Simulation summary

Compound & System & Method & Remark & Result \\
\hline
Mo(cht)(CO)$_2$*-decorated amorphous HfO$_2$ (6.7 OH per nm²), made by Mo(cht)(CO)$_3$ → Mo(cht)(CO)$_2$* + CO & reaction Mo(cht)(CO)2* + H2 → Mo(cht)(CO)(H2)* + CO (with further changes of bonds), 1.19 nm² surface unit cell & r2SCAN+rVV10 & not checked against measurements; one patch of a glass that a learned potential made; other bonds change too; the precursor's own reaction is doubtful; the reference surface relaxed to a lower form; the surface rearranged as it relaxed & reaction energy (from the separated reactants to the separated products) 1.54 eV; desorption energy of the gaseous product 0.04 eV \\
dried non-crystalline SiO$_2$ featuring exposed, strained Si sites and free OH groups at an areal density of 1.4 nm⁻² & methoxo(methyl)bis(methylcyclopentadienyl)hafnium adsorbed, 1.45 nm² surface unit cell & ωB97M-V//r2SCAN+rVV10 & not checked against measurements; one patch of a glass that a learned potential made; the slab has a lower form & molecular adsorption energy (negative if bound) -2.40 eV \\